Formula  Space group  Method  Result
Ca2Pt2GaGe3  Cm  r²SCAN  mean Bader charge (Ca) 1.39 e; mean Bader charge (Pt) -1.31 e; mean Bader charge (Ga) 0.18 e; mean Bader charge (Ge) -0.11 e
Ca4Ni4Si3  Cmcm  r²SCAN  mean Bader charge (Ca) 1.33 e; mean Bader charge (Ni) -0.73 e; mean Bader charge (Si) -0.80 e
ZrCo3B  Pm-3m  r²SCAN  mean Bader charge (Zr) 1.68 e; mean Bader charge (Co) -0.37 e; mean Bader charge (B) -0.57 e
In<sub>4</sub>Ag<sub>2</sub>RhBa  R-3m  r²SCAN  mean Bader charge (Ba) 1.25 e; mean Bader charge (Rh) -0.82 e; mean Bader charge (Ag) -0.47 e; mean Bader charge (In) 0.13 e
Ag<sub>2</sub>MgLa  R-3m  r²SCAN  mean Bader charge (La) 1.42 e; mean Bader charge (Mg) 1.36 e; mean Bader charge (Ag) -1.39 e
AmCs<sub>2</sub>Te<sub>3</sub>O<sub>12</sub>  R-3m  r²SCAN  mean Bader charge (Cs) 0.91 e; mean Bader charge (Am) 2.45 e; mean Bader charge (Te) 3.49 e; mean Bader charge (O) -1.23 e
AuIrZr<sub>6</sub>  I4/mmm  r²SCAN  mean Bader charge (Zr) 0.64 e; mean Bader charge (Ir) -2.04 e; mean Bader charge (Au) -1.58 e
Ni8Si2As  C2/m  r²SCAN  mean Bader charge (Ni) -0.12 e; mean Bader charge (Si) 0.59 e; mean Bader charge (As) -0.22 e
Au<sub>4</sub>CaAs  F-43m  r²SCAN  mean Bader charge (Ca) 1.50 e; mean Bader charge (Au) -0.30 e; mean Bader charge (As) -0.32 e
Sr2SiS8O28  P21/c  r²SCAN  mean Bader charge (Sr) 1.77 e; mean Bader charge (Si) 3.37 e; mean Bader charge (S) 4.01 e; mean Bader charge (O) -1.39 e
Pd<sub>4</sub>Ca<sub>3</sub>Si<sub>4</sub>  I-43m  r²SCAN  mean Bader charge (Ca) 1.40 e; mean Bader charge (Pd) -1.15 e; mean Bader charge (Si) 0.10 e
Al<sub>5</sub>Ag<sub>12</sub>Ca<sub>2</sub>  R-3m  r²SCAN  mean Bader charge (Ca) 1.46 e; mean Bader charge (Ag) -0.59 e; mean Bader charge (Al) 0.83 e
SnSiS3  P21/c  r2SCAN+rVV10  mean Bader charge (Sn) 1.13 e; mean Bader charge (Si) 2.68 e; mean Bader charge (S) -1.27 e
hexagonal FeGe  -  r²SCAN  mean Bader charge (Fe) 0.16 e; mean Bader charge (Ge) -0.16 e
BaKI<sub>2</sub>Br  Cmcm  r2SCAN+rVV10  mean Bader charge (K) 0.85 e; mean Bader charge (Ba) 1.52 e; mean Bader charge (I) -0.78 e; mean Bader charge (Br) -0.81 e
IrSrBa<sub>2</sub>  Immm  r2SCAN+rVV10  mean Bader charge (Ba) 0.85 e; mean Bader charge (Sr) 0.54 e; mean Bader charge (Ir) -2.25 e
In<sub>5</sub>Au<sub>2</sub>Y<sub>4</sub>  P2/m  r²SCAN  mean Bader charge (Y) 1.63 e; mean Bader charge (Au) -1.53 e; mean Bader charge (In) -0.69 e
KLaTi2O6  C2/c  r²SCAN  mean Bader charge (K) 0.86 e; mean Bader charge (La) 2.20 e; mean Bader charge (Ti) 2.23 e; mean Bader charge (O) -1.25 e
Na3LuAt6  C2  r2SCAN+rVV10  mean Bader charge (Na) 0.85 e; mean Bader charge (Lu) 1.87 e; mean Bader charge (At) -0.74 e
La2MgZrO6  P21/c  r²SCAN  mean Bader charge (La) 2.13 e; mean Bader charge (Mg) 1.76 e; mean Bader charge (Zr) 2.59 e; mean Bader charge (O) -1.44 e
IrNaK<sub>2</sub>O<sub>4</sub>  I-4  r²SCAN  mean Bader charge (K) 0.84 e; mean Bader charge (Na) 0.89 e; mean Bader charge (Ir) 1.64 e; mean Bader charge (O) -1.05 e
Bi<sub>12</sub>Pd<sub>4</sub>Ba  Im-3  r2SCAN+rVV10  mean Bader charge (Ba) 1.26 e; mean Bader charge (Pd) -0.55 e; mean Bader charge (Bi) 0.08 e
RuZnSi4  No. 140  r²SCAN  mean Bader charge (Ru) -1.05 e; mean Bader charge (Zn) 0.38 e; mean Bader charge (Si) 0.17 e
Nb<sub>4</sub>Zr  C2/m  r²SCAN  mean Bader charge (Zr) 0.76 e; mean Bader charge (Nb) -0.19 e
Y8GaSn2  C2/m  r²SCAN  mean Bader charge (Y) 0.95 e; mean Bader charge (Ga) -2.70 e; mean Bader charge (Sn) -2.47 e
MgTiO3  P-1  r²SCAN  mean Bader charge (Mg) 1.76 e; mean Bader charge (Ti) 2.27 e; mean Bader charge (O) -1.34 e
Rb<sub>2</sub>TeCl<sub>2</sub>F<sub>4</sub>  I4/mmm  r2SCAN+rVV10  mean Bader charge (Rb) 0.91 e; mean Bader charge (Te) 2.47 e; mean Bader charge (Cl) -0.63 e; mean Bader charge (F) -0.76 e
Ni<sub>3</sub>Co<sub>4</sub>  P6<sub>3</sub>/m  r²SCAN  mean Bader charge (Co) 0.08 e; mean Bader charge (Ni) -0.11 e
Hg3HfS2Cl6  P21/c  r2SCAN+rVV10  mean Bader charge (Hg) 0.71 e; mean Bader charge (Hf) 2.50 e; mean Bader charge (S) -0.33 e; mean Bader charge (Cl) -0.66 e
Sn<sub>2</sub>Pd<sub>3</sub>As  Cmc2<sub>1</sub>  r²SCAN  mean Bader charge (Pd) -0.41 e; mean Bader charge (Sn) 0.64 e; mean Bader charge (As) -0.05 e
Ba5Ge2Sb  I4/mcm  r²SCAN  mean Bader charge (Ba) 1.11 e; mean Bader charge (Ge) -1.68 e; mean Bader charge (Sb) -1.97 e
InAuPtZr  F-43m  r²SCAN  mean Bader charge (Zr) 1.79 e; mean Bader charge (Pt) -1.38 e; mean Bader charge (Au) -1.01 e; mean Bader charge (In) 0.61 e